Calculated properties

Al8SbAs7 in F-43m, I on As's site, an ordered alloy, on the 4b site with 4 Al neighbours at a mean 2.48 Å; HSE06 hybrid DFT; nearest-neighbour I–Al distance, charge state +2 2.85 angstrom; displacement of I from the lattice site in charge state +2 0.02 angstrom; nearest-neighbour I–Al distance, charge state +1 2.88 angstrom; displacement of I from the lattice site in charge state +1 0.01 angstrom; nearest-neighbour I–Al distance, charge state 0 2.80 angstrom; displacement of I from the lattice site in charge state 0 0.01 angstrom